Calculated properties

At the LAK level, Mo2S3Se in P3m1 (-3% biaxial strain in the (0001) plane) shows a hole effective mass m_h* harmonically averaged over directions of 0.945 m₀.